{"compound": "potassium zirconium nitride KZr2N3", "space_group": "I4/mmm", "method": "r2SCANh", "magnetic moment [μB per atom]": 0.0}
{"compound": "nickel palladium gallium silicide Ni2Pd4GaSi5", "space_group": "Pmn2_1", "method": "r2SCAN", "magnetic moment [μB per atom]": 0.0}